{"compound": "beta-Si3N4", "system": "Ga atom occupying a Si lattice site (GaSi), charge 0, spin 1/2, about Cs symmetry, nucleus: N with 3 Si at 1.74 to 1.76 Å, 2.82 Å from the atom with the most spin, mean of 2 alike", "method": "HSE06", "isotropic ¹⁴N hfcc [MHz]": 7.00, "nitrogen-14 anisotropic hyperfine parameter (A∥ − a)/2 [MHz]": 5.77, "quadrupolar coupling constant CQ for nitrogen-14 [MHz]": -1.35, "η": 0.05, "site spin magnetisation (Voronoi-cell integration) [electrons]": 0.101, "local s-channel spin population (PAW-sphere projection) [electrons]": 0.004}
{"compound": "wurtzite GaN", "space_group": "P63mc", "system": "Ga on N's site, charge -1, spin 1/2, about Cs symmetry, nucleus: N with 4 Ga at 1.92 to 1.96 Å, 3.28 Å from the atom with the most spin, mean of 4 alike", "method": "PBEsol on HSE06 geometries", "isotropic ¹⁴N hfcc [MHz]": 15.5, "nitrogen-14 anisotropic hyperfine parameter (A∥ − a)/2 [MHz]": 2.50, "quadrupolar coupling constant CQ for nitrogen-14 [MHz]": -0.46, "site spin magnetisation (Voronoi-cell integration) [electrons]": 0.054}
{"compound": "AlN (aluminum nitride)", "system": "N vacancy paired with interstitial H (V_N–H_i), charge +1, spin 1/2, about C1 symmetry, nucleus: N with 4 Al at 1.85 to 1.90 Å, 1.85 Å from the atom with the most spin, mean of 2 alike", "method": "r²SCAN on HSE06 geometries", "remark": "this charge is never the stable one; in a test radical the isotropic part was over 25% off the all-electron value", "isotropic ¹⁴N hfcc [MHz]": 15.6, "nitrogen-14 anisotropic hyperfine parameter (A∥ − a)/2 [MHz]": 2.01}